First-principles data

## B20 RuSi, (001) biaxial strain, ε = +2%
PBEsol results
volume: 13.2 Å3/atom